{"formula": "Pd(PO4)(OH)", "sg": "#2", "xc": "r²SCAN", "ΔE(VB1–VB2) [eV]": 0.29}
{"formula": "Ni7Ir", "sg": "#225", "xc": "r²SCAN + SOC", "orbital contribution to the Ir magnetic moment with spins oriented along the a axis [μB]": 0.100}